{"compound": "HfZrO4", "space_group": "Pc", "system": "Ga on Hf's site next to Y on Zr's site, polar orthorhombic phase, Hf and Zr in alternate (001) planes, charge -1, spin 1/2, about C1 symmetry, nucleus: Zr with 7 O at 2.00 to 2.30 Å, 3.15 Å from the atom with the most spin", "method": "DD-PBE0 on HSE06 geometries", "remark": "this charge is never the stable one; the isotropic part lacks core polarization", "⁹¹Zr anisotropic hyperfine coupling constant b (A∥ = a + 2b) [MHz]": -0.12}
{"compound": "m-ZrO2", "system": "pair made of Ti replacing Zr and F replacing O, charge -1, spin 1, on the O site with 3 Zr at a mean 2.09 Å, about C1 symmetry, nucleus: Zr with 7 O at 2.09 to 2.27 Å, 3.28 Å from the atom with the most spin", "method": "HSE06", "remark": "hardly checked against measurements for such a metal; the isotropic part lacks core polarization", "⁹¹Zr anisotropic hyperfine coupling constant b (A∥ = a + 2b) [MHz]": -0.56}